Formula; Space group; Theory; Result
AlIn₃As₃Sb; R3m; MS0; calculated bandgap 0.0 eV
CGe₃Si; Imm2; HSE06; electronic DOS in a window of about ±0.2 eV centered on the Fermi energy 0.018 states/eV per atom